GeSi2N4 (P2_1/m), +1.6% [001] uniaxial strain
functional: PBE0@PBE
calculated smallest direct gap: 5.723 eV

LaLuIn2O6 (I-42m)
functional: HSE03
calculated smallest direct gap: 3.446 eV

GaInP2 (P3m1)
functional: PBEsol
calculated smallest direct gap: 0.651 eV
lab value: Ga0.5In0.5P (alloy, F-43m): band gap 1.85 eV (direct)

zinc-blende aluminum phosphide, +1.6% (111) biaxial strain, out-of-plane dimension fixed
functional: PBE
calculated smallest direct gap: 2.737 eV
lab value: unstrained AlP (zincblende, F-43m): smallest direct gap 3.63 eV (4 K, optical)